{"formula": "Zr2Sn", "sg": "I4/mmm", "xc": "mBEEF", "ΔHf [eV per atom]": -0.5}
{"formula": "Ge2SSbScSe4", "sg": "Cm", "xc": "HSE", "ΔHf [eV per atom]": -0.7}
{"formula": "WMoCSi", "sg": "Pmm2", "xc": "RPA@r2SCAN", "ΔHf [eV per atom]": 0.1}
{"formula": "ordered Si0.5Ge0.25Sn0.25", "sg": "P3m1", "xc": "GGA-PBEsol", "ΔHf [eV per atom]": 0.1}
{"formula": "Ag2Cu2S4Ti", "sg": "I-42m", "xc": "PET-MAD-S 1.6 (machine-learned potential)", "ΔHf [eV per atom]": -0.7}
{"formula": "Li2TlAsI6", "sg": "R-3", "xc": "HSE", "ΔHf [eV per atom]": -0.8}
{"formula": "ordered Ba0.5Sr0.5O2", "sg": "Pmmm", "case": "1 + 1 superlattice", "xc": "GGA-PBEsol", "ΔHf [eV per atom]": -1.9}
{"formula": "TiPdCu", "sg": "I4mm", "xc": "optPBE-vdW", "ΔHf [eV per atom]": -0.4}